| crystal | symmetry | functional | remark | energy of mixing from Ga2PAs and Ga2PSb in the Pm structure [meV/atom] |
|---|---|---|---|---|
| Ga6P3Sb2As | Pm | DFT (LDA) | doubtful: it includes the strain energy of another functional's geometry | 13.81 |